Simulation summary

According to r²SCAN, triclinic Ga2Si3O8 in P-1, triclinic has a net moment of 0.00 μB per atom.